Within r2SCAN+rVV10, HfWS2Se2 in P3m1, #156 is found to have a formation energy of -1.07 eV per atom. Sn2GeSi in R-3m was studied in HSE (remark: doubtful: it includes the strain energy of another functional's geometry), where its formation energy equals 0.16 eV per atom. Within r²SCAN, SbGaCl6 in R-3 is found to have a formation energy of -1.04 eV per atom. As measured, TiO2 (phase not stated) has a formation enthalpy of -944.7 kJ/mol (298 K). TiO2 in P6222 (started as P3221) was studied in GGA-PBEsol, where its formation energy equals -2.98 eV per atom. GaPdMg2O6 in R3, #146 was studied in GGA-PBEsol, where its formation energy equals -1.64 eV per atom. BiAg2LiSe4 in I-4, #82 was studied in r²SCAN, where its formation energy equals -0.34 eV per atom. ZnPbMg2Te4 in Pm, #6 was studied in SevenNet-l3i5 (machine-learned potential), where its formation energy equals -0.59 eV per atom. Within r2SCAN+D3(BJ), Pt3SeS3Te2 in P3m1, #156 (17% unlike-species pairs, P3m1 ordering) is found to have a formation energy of -0.41 eV per atom. HgTl4P4Te in R3m was studied in LDA, where its formation energy equals 0.15 eV per atom. Within GGA-PBEsol, MoAl6O12 in R-3, #148 is found to have a formation energy of -2.75 eV per atom. InBi in P2/m (P2/m order with 42% unlike pairs) was studied in HSE (remark: doubtful: it includes the strain energy of another functional's geometry), where its formation energy equals 0.05 eV per atom. Within r²SCAN, filled skutterudite Fe4CaSb12 (remark: doubtful: it includes the strain energy of another functional's geometry) is found to have a formation energy of -0.07 eV per atom.